Simulation summary

Ba2InSb3Te in Cm; r²SCAN; volumetric mass density: 5.75 g cm⁻³; E_coh per atom: 3.27 eV per atom
Co3Ga3O8 in P4332; r²SCAN; formation energy per atom: -1.72 eV per atom
Rh3Sn2Sb in P-62m; r²SCAN; G: 58.8 GPa; E: 155 GPa
ScTiSbO6 in P312; r²SCAN; volume: 11.4 A^3/atom